First-principles data

Task: estimate the HSE06 on r2SCAN geometries result for an O atom (bonded to 2 In and 2 Zn at 1.93 to 2.26 Å) in a-InGaZnO4 (cooling rate 270 K/ps) (non-defective cell, melt-quench realization 8) (remark: such values missed their lab check; a learned potential made the glass).
Answer: NQCC C_Q for ¹⁷O -1.60 MHz

Task: estimate the LAK on r2SCAN geometries result for an O atom (neighbours Zn at 2.04 Å (which has 4 O), In at 2.06 Å (4 O), In at 2.13 Å (4 O); 1.87 Å from the defect) at an O vacancy (charge +2; the missing O was bonded to 4 In; nearest metals In at 2.1 Å, In at 2.2 Å, In at 2.4 Å, In at 2.8 Å and Zn at 3.0 Å) in non-crystalline In-Zn oxide of metal composition In:Zn = 1:2 (remark: such values missed their lab check; a learned potential made the glass; includes a lasting rearrangement of the glass).
Answer: NQCC C_Q for ¹⁷O 2.86 MHz and asymmetry η_Q of the quadrupole coupling tensor 0.52

Q: What does HSE06 on r2SCAN geometries give for an O atom (bonded to 4 In; 2.84 Å from the defect) at an O vacancy holding one H (charge +1; as H on metal; the missing O was bonded to 4 In; nearest metals In at 2.0 Å, In at 2.5 Å, In at 2.6 Å, In at 3.0 Å and In at 3.7 Å) in amorphous In2O3 (remark: such values missed their lab check; a learned potential made the glass)?
A: The NQCC C_Q for ¹⁷O is 2.44 MHz.

Q: What does HSE06 on r2SCAN geometries give for an O atom (bonded to 2 In and 1 Ga; 3.82 Å from the defect) at interstitial H (charge +1; as a hydroxyl; nearest metals Ga at 2.4 Å, In at 2.5 Å, Ga at 2.7 Å, Ga at 2.8 Å and In at 3.2 Å) in amorphous In-Ga-Zn oxide (In:Ga:Zn = 2:2:1) (remark: such values missed their lab check; a learned potential made the glass)?
A: The NQCC C_Q for ¹⁷O is 4.63 MHz.

Task: estimate the LAK on r2SCAN geometries result for an O atom (bonded to 3 In and 1 Zn; 3.07 Å from the defect) (the 3rd highest in coupling of 3 such) at interstitial H (charge -1; as a hydroxyl; nearest metals Zn at 2.3 Å, Zn at 2.5 Å, In at 2.6 Å, In at 2.6 Å and In at 2.9 Å) in amorphous In-Ga-Zn oxide (In:Ga:Zn = 3:1:2) (remark: such values missed their lab check; a learned potential made the glass; it may ionize in a larger cell; metals trap two of the electrons, and in HSE06 such forms are almost never as stable as charge +1).
Answer: NQCC C_Q for ¹⁷O -2.10 MHz

Q: What does r2SCAN meta-GGA give for an O atom (bonded to 3 In; 3.16 Å from the defect) at an O vacancy holding one H (charge -1; as H on metal; the missing O was bonded to 3 In and 1 Zn; nearest metals Zn at 1.9 Å, In at 2.2 Å, In at 2.2 Å, In at 2.8 Å and Zn at 3.5 Å) in In-Ga-Zn oxide (amorphous, 2:1:1 metal atomic ratio) (remark: such values missed their lab check; a learned potential made the glass; it may ionize in a larger cell; metals trap two of the electrons, and in HSE06 such forms are almost never as stable as charge +1)?
A: The NQCC C_Q for ¹⁷O is 4.99 MHz and the asymmetry η_Q of the quadrupole coupling tensor is 0.47.

Q: What does HSE06 on r2SCAN geometries give for an O atom (neighbours Zn at 1.96 Å (which has 3 O), Zn at 2.07 Å (5 O), In at 2.11 Å (5 O), Zn at 2.16 Å (5 O), In at 2.63 Å (6 O); 2.66 Å from the defect) at interstitial H (charge -1; as H on metal; nearest metals Zn at 1.7 Å, Zn at 1.7 Å, Zn at 2.7 Å, In at 2.9 Å and Zn at 3.0 Å) in amorphous In-Ga-Zn oxide (In:Ga:Zn = 1:1:2) (remark: such values missed their lab check; a learned potential made the glass; usually not the lowest form at this charge)?
A: The NQCC C_Q for ¹⁷O is -1.16 MHz and the asymmetry η_Q of the quadrupole coupling tensor is 0.49.

Task: estimate the LAK on r2SCAN geometries result for an O atom (bonded to 2 Ga and 1 Zn at 1.89 to 1.95 Å) in non-crystalline Ga-Zn oxide of metal composition Ga:Zn = 1:1 (non-defective cell, melt-quench realization 2) (remark: such values missed their lab check; a learned potential made the glass).
Answer: NQCC C_Q for ¹⁷O 3.47 MHz

Q: What does r2SCAN meta-GGA give for an O atom (bonded to 2 In and 1 Ga; to 3 In and 1 Ga without the defect; 2.44 Å from the defect) at an O vacancy (charge +2; the missing O was bonded to 4 In; nearest metals In at 2.1 Å, In at 2.2 Å, In at 2.5 Å, In at 2.7 Å and Ga at 3.7 Å) in non-crystalline In-Ga oxide of metal composition In:Ga = 1:1 (remark: such values missed their lab check; a learned potential made the glass; the sign means little, as η is near 1)?
A: The NQCC C_Q for ¹⁷O is -4.44 MHz and the asymmetry η_Q of the quadrupole coupling tensor is 0.99.

Task: estimate the r2SCAN meta-GGA result for an O atom (bonded to 4 In; 2.90 Å from the defect) at interstitial H (charge -1; as H on metal; nearest metals In at 1.9 Å, In at 1.9 Å, In at 2.8 Å, Zn at 3.0 Å and Zn at 3.2 Å) in amorphous In-Ga-Zn oxide (In:Ga:Zn = 5:1:6) (remark: such values missed their lab check; a learned potential made the glass; usually not the lowest form at this charge).
Answer: NQCC C_Q for ¹⁷O 2.46 MHz and asymmetry η_Q of the quadrupole coupling tensor 0.78